DFT results

diyttrium carbide electride [No. 166] by PBEsol -> lowest optical phonon at the zone centre (negative if imaginary) 135.2 cm⁻¹
MgY2N [No. 194] by HSEsol -> density of states within about 0.2 eV of the Fermi level 0.861 states/eV per atom